Computed values

crystal  symmetry  case  method  remark  result
diamond (C)  -  B–Be complex (B_C–Be_C), charge 0, spin 1/2, about Cs symmetry, nucleus: C with 4 C at 1.53 to 1.55 Å, 2.41 Å from the atom with the most spin, mean of 2 alike  r²SCAN on HSE06 geometries  probably depends on the cell's size; in a test radical the isotropic part was over 25% off the all-electron value  carbon-13 contact hyperfine coupling 11.5 MHz; dipolar ¹³C hyperfine coupling constant T (A∥ = a_iso + 2T) 4.25 MHz
4H-SiC  P63mc  B on C's site next to Mg on Si's site, 4H polytype, charge 0, spin 1/2, on the hexagonal site of Si and the quasi-cubic site of C, about C1 symmetry, nucleus: C with 3 Si at 1.86 Å and 1 Mg at 2.15 Å, with the most spin  DD-PBE0 on HSE06 geometries  this charge is never the stable one  carbon-13 contact hyperfine coupling 32.8 MHz; dipolar ¹³C hyperfine coupling constant T (A∥ = a_iso + 2T) 40.4 MHz; spin density integrated over the atom's Voronoi cell 0.419 electrons